Computed values

* reaction of adsorbed N₂H₄ with adsorbed O to give adsorbed NH₂NH and adsorbed OH on Mo(110) pre-covered with 6.2 O atoms per nm², 1.12 nm² cell: r2SCAN+rVV10//rev-vdW-DF2 (remark: the same calculation in rev-vdW-DF2 missed its lab check on clean surfaces' barriers) activation barrier from the separately adsorbed reactants 0.84 eV, reverse activation barrier from the separately adsorbed products 1.43 eV, energy of the transition state less that on the clean surface, both relative to the gas 0.48 eV
* reaction Ir(EtCp)* + O* → Ir(cyclo[C(CHCH3)CHCHCHCH])* + OH* on Ir(211): optB88-vdW//rev-vdW-DF2 (remark: the same calculation in rev-vdW-DF2 missed its lab check) activation barrier from the separately adsorbed reactants 1.19 eV